Calculated properties

1. tetragonal ordered Cd0.75Zn0.25Te (I-42m): rVV10 calculated lowest direct band-gap energy E_dir 0.520 eV